With SevenNet-l3i5 (machine-learned potential), we obtain for Ni7Zr2Hf2Ge6 (space group Fmmm) a volume of 14.2 Å³ per atom.
With r2SCAN, we obtain for the (010) facet of MnP-type platinum silicide (film thickness 5.4 Å) a density of states within about 0.2 eV of the Fermi level of 0.357 states/eV per atom.
Calculations on a (100) film of RhGe (about 9 Å thick) with PBE yield a work function of 4.61 eV.
With WC, we obtain for the (001) facet of AlWTi (space group Fmm2) (film thickness 14.0 Å) a work function of 4.29 eV.